DFT results

glassy InGaZnO4, O atom (bonded to 1 In, 1 Ga and 1 Zn; 2.98 Å from the defect) at an O vacancy holding one H (charge +1; as H on metal; the missing O was bonded to 1 In, 1 Ga and 1 Zn; nearest metals Zn at 2.0 Å, Ga at 2.0 Å, In at 2.5 Å, Ga at 2.7 Å and Ga at 3.1 Å) by r²SCAN (remark: not checked against measurements; a learned potential made the glass; without the cell's charged background, about 0.2 eV higher per unit of positive charge; with the core hole its sign may differ) → initial-state O 1s binding-energy shift (relative to its element's mean in the defect-free film) -0.16 eV, initial-state O 1s binding-energy shift (relative to the same atom without the defect) 0.12 eV
bare (100) face of TiN, RuO4 adsorbed on a full inhibitor layer of pivalic acid (bound by tBuCOOH → C5H9O2* + ½ H2; 3.9 per nm²), 1.78 nm² cell, gas at 10 Pa by transition-state theory on optB88-vdW//r2SCAN+rVV10 (remark: not checked against measurements; each molecule is taken to wait as the bound ion; its electronic state is in doubt; the adsorbed precursor is ionized, so this holds only at about one per cell; the reference layer relaxed to a lower form; with estimated vibrations) → log10 of the equilibrium fractional coverage by the intact molecule, ignoring reactions (250 °C) -2.1
Al_Hf–V_O complex at the head-to-tail 90° (011) domain wall in orthorhombic Pca21 Hf0.5Zr0.5O2, a twin that exchanges b and c, by the operation (a,c,b), cations ordered in planes that alternate along a, charge +1, defect at (0, 0, 0) and (0.25, -0.25, -0.25) of the non-polar parent's cell, 3-fold O site, one defect per 75 Å² of wall by PBEsol on r2SCAN+rVV10 geometries (remark: not checked against measurements; the periodic cell distorts the wall's potential step; the wall slides freely from some places; uncorrected for its images' field, which can attract the wall) → binding energy to the wall (positive if they attract) 0.700 eV
amorphous SiO2 after drying, with 1.4 free OH/nm² and exposed, strained Si centers, O atom (in CH3O; bonded to C, and to Si of the surface) of reacted SiPh(OMe)3 (split into C8H11O2Si (on O) and CH3O (on Si)), coverage 0.69 per nm² by r2SCAN ΔSCF on r2SCAN+rVV10 geometries (remark: not checked against measurements; one small patch, and a learned potential made the glass; the surface is metastable, as it has a lower form; other products may be lower) → core-level O 1s binding-energy shift (relative to O bonded to C and Si in gaseous SiPh(OMe)3) -0.32 eV, initial-state part of the O 1s shift (relative to O bonded to C and Si in gaseous SiPh(OMe)3) 0.30 eV, final-state (screening) part of the O 1s shift (relative to O bonded to C and Si in gaseous SiPh(OMe)3) -0.62 eV